Computed values

* SrTiPt2Ga intermetallic (space group I-4m2, #119), -1.5% isotropic strain within the (001) plane: r²SCAN density of states within about 0.2 eV of the Fermi level 0.907 states/eV per atom, energy relative to the unstrained cell 3.583 meV/atom, mean in-plane stress, positive in tension -2.015 GPa
* Ag2CuAl intermetallic (space group Imm2, #44): HSE12s density of states within about 0.2 eV of the Fermi level 0.222 states/eV per atom, mean Fermi velocity 12.80 10⁵ m/s
* Ti3Nb2Zn (space group Cmmm): rSCAN density of states within about 0.2 eV of the Fermi level 1.277 states/eV per atom
* LaGeS (space group P4/nmm, #129): HISS density of states within about 0.2 eV of the Fermi level 0.311 states/eV per atom